r2SCAN meta-GGA predicts that Zr3Pd2Cu in P4/mmm has an average Zr Bader charge of 1.41 e, an average Pd Bader charge of -1.52 e and an average Cu Bader charge of -1.20 e.
r2SCAN meta-GGA predicts that monoclinic La$_7$CoAu$_2$ in C2/c has an average La Bader charge of 0.75 e, an average Co Bader charge of -1.59 e and an average Au Bader charge of -1.84 e.
r2SCAN meta-GGA gives CaMg3Sn2 in C2/m an average Ca Bader charge of 1.41 e, an average Mg Bader charge of 1.41 e and an average Sn Bader charge of -2.83 e.
r²SCAN+rVV10 gives triclinic C$_9$H$_6$N$_3$O$_7$Tb in P$\bar{1}$ an average Tb Bader charge of 2.29 e, an average C Bader charge of 0.82 e, an average O Bader charge of -1.27 e, an average N Bader charge of -0.99 e and an average H Bader charge of 0.36 e.
r2SCAN meta-GGA predicts that tetragonal Hf$_2$MnCo$_2$Al$_5$ in P4/mbm has an average Hf Bader charge of 1.38 e, an average Mn Bader charge of -0.07 e, an average Co Bader charge of -3.16 e and an average Al Bader charge of 0.72 e.
r2SCAN meta-GGA gives Ag3Ga2Sn in Cmcm an average Ag Bader charge of -0.24 e, an average Ga Bader charge of 0.21 e and an average Sn Bader charge of 0.30 e.
r2SCAN meta-GGA predicts that rhombohedral Pt$_6$Zn$_8$Ga in R$\bar{3}$ has an average Pt Bader charge of -0.91 e, an average Zn Bader charge of 0.58 e and an average Ga Bader charge of 0.82 e.
r2SCAN meta-GGA predicts that hexagonal GdGa$_2$ in P6/mmm has an average Gd Bader charge of 1.51 e and an average Ga Bader charge of -0.75 e.
r²SCAN+rVV10 predicts that rhombohedral Ac$_3$N$_3$Br in R$\bar{3}$ has an average Ac Bader charge of 1.98 e, an average N Bader charge of -1.70 e and an average Br Bader charge of -0.84 e.
r2SCAN meta-GGA predicts that orthorhombic Pd$_3$Se in Cmcm has an average Pd Bader charge of 0.03 e and an average Se Bader charge of -0.09 e.
r²SCAN+U predicts that Ac2MnSnO6 in C2/m has an average Mn Bader charge of 1.53 e, an average Ac Bader charge of 2.28 e, an average Sn Bader charge of 2.50 e and an average O Bader charge of -1.43 e.
r²SCAN+rVV10 gives monoclinic Ba$_6$GeP$_2$ in C2/m an average Ba Bader charge of 1.03 e, an average Ge Bader charge of -2.28 e and an average P Bader charge of -1.96 e.